Calculations on ordered PtGe0.5Si0.5(100) (space group Pmn2_1) (3.7 Å thick film) with PBE yield a surface energy of 0.86 J m-2. With PBEsol, we obtain for the (010) surface of titanium vanadium silicide (TiVSi4) (space group Amm2) (3.5 Å thick film) a surface energy of 2.28 J m-2. With PBE, we obtain for BeZnSTe(11-20) (space group R3m) (3.9 Å thick film) a surface energy of -0.03 J m-2. Calculations on the (110) surface of Nb2Cr2CN (space group P4mm) (4.3 Å film) with MACE-MPA-0 (machine-learned potential) yield a surface energy of 2.22 J m-2. Calculations on the (001) surface of cobalt boride (CoB) (space group Pnma) (7.8 Å thick film) with MACE-MPA-0 (machine-learned potential) yield a surface energy of 2.58 J m-2. With PBEsol, we obtain for ordered CoGe0.5Si0.5(001) (space group P2_1) (9.0 Å thick film) a surface energy of 2.23 J m-2. Calculations on TiGeSi(010) (space group Fdd2) (6.4 Å thick film) with PET-MAD-S 1.6 (machine-learned potential) yield a surface energy of 1.75 J m-2. Calculations on intermetallic MnFe6(100) (space group C2/m) (4.4 Å thick film) with r2SCAN (remark: doubtful: it includes the strain energy of another functional's geometry) yield a surface energy of 2.60 J m-2. Calculations on In6SbAs2P3(10-10) (space group P31m) (13.0 Å thick film) with r2SCAN+D3(BJ) yield a surface energy of 0.65 J m-2. With PBEsol, we obtain for the (11-20) surface of InGa4As4Sb (space group R3m) (8.3 Å film) a surface energy of 0.56 J m-2. With PBEsol, we obtain for ordered Na2S0.5Se0.5(101) (space group P4/mmm) (3.8 Å thick film) a surface energy of 0.26 J m-2. With PBE, we obtain for the (010) surface of indium antimonide (InSb) (space group Pmmn) (15.0 Å thick film) a surface energy of 0.29 J m-2.